Computed values

- V_O in low-density a-InGaZnO₄ (4.75 g/cm³), mean over samples: HSE06 + transition-state theory with r²SCAN prefactors (remark: a learned potential made the glass; not checked against measurements) log10 D (cm²/s) at 100 °C, E_F at the CBM, with trapping in charge state 0 -28.0, log10 D (cm²/s) at 200 °C, E_F at the CBM, with trapping in charge state 0 -22.3, log10 D (cm²/s) at 300 °C, E_F at the CBM, with trapping in charge state 0 -18.5, log10 D (cm²/s) at 400 °C, E_F at the CBM, with trapping in charge state 0 -15.9
- O vacancy in amorphous In–Ga–O with a cation ratio In:Ga of 1:5, model 5 (180 atoms/cell): DD-PBE0 + transition-state theory with r²SCAN prefactors (remark: a learned potential made the glass; not checked against measurements) log10 D (cm²/s) at 100 °C, E_F at the CBM, with trapping in charge state 0 -39.8, log10 D (cm²/s) at 200 °C, E_F at the CBM, with trapping in charge state 0 -31.4, log10 D (cm²/s) at 300 °C, E_F at the CBM, with trapping in charge state 0 -25.9, log10 D (cm²/s) at 400 °C, E_F at the CBM, with trapping in charge state 0 -22.1
- an O vacancy in amorphous Ga-Zn oxide (Ga:Zn = 1:2), 156-atom sample no. 3: HSE06 + transition-state theory with r²SCAN prefactors (remark: a learned potential made the glass; not checked against measurements; corrected for the glass's own relaxation) log10 D (cm²/s) at 100 °C, E_F at the CBM, with trapping in charge state 0 -25.8, log10 D (cm²/s) at 200 °C, E_F at the CBM, with trapping in charge state 0 -20.3, log10 D (cm²/s) at 300 °C, E_F at the CBM, with trapping in charge state 0 -16.8, log10 D (cm²/s) at 400 °C, E_F at the CBM, with trapping in charge state 0 -14.3
- H interstitial in amorphous In-Ga-O (In:Ga = 1:1), model 1 (180 atoms/cell): DD-PBE0 + transition-state theory with r²SCAN prefactors (remark: a learned potential made the glass; the activation energy is too high, to judge by measurements) common logarithm of the defect's diffusion coefficient in cm² s⁻¹, charge state +1, 100 °C -20.5, common logarithm of the defect's diffusion coefficient in cm² s⁻¹, charge state +1, 200 °C -16.5, common logarithm of the defect's diffusion coefficient in cm² s⁻¹, charge state +1, 300 °C -13.9, common logarithm of the defect's diffusion coefficient in cm² s⁻¹, charge state +1, 400 °C -12.0
- O vacancy in amorphous Ga–Zn–O with a cation ratio Ga:Zn of 1:1, model 8 (162 atoms/cell): HSE06 (relaxed in HSE06) + transition-state theory with r²SCAN prefactors (remark: a learned potential made the glass; not checked against measurements) log10 D (cm²/s) at 100 °C, E_F at the CBM, with trapping in charge state 0 -30.3, log10 D (cm²/s) at 200 °C, E_F at the CBM, with trapping in charge state 0 -23.8, log10 D (cm²/s) at 300 °C, E_F at the CBM, with trapping in charge state 0 -19.6, log10 D (cm²/s) at 400 °C, E_F at the CBM, with trapping in charge state 0 -16.7
- O-vacancy defect in a-In-Ga-Zn-O of metal composition In:Ga:Zn = 3:1:1 (atomic), model 5 (168 atoms/cell): HISS + transition-state theory with r²SCAN prefactors (remark: a learned potential made the glass; not checked against measurements; corrected for the glass's own relaxation) log10 D (cm²/s) at 100 °C, E_F at the CBM, with trapping in charge state 0 -20.0, log10 D (cm²/s) at 200 °C, E_F at the CBM, with trapping in charge state 0 -15.8, log10 D (cm²/s) at 300 °C, E_F at the CBM, with trapping in charge state 0 -13.1, log10 D (cm²/s) at 400 °C, E_F at the CBM, with trapping in charge state 0 -11.2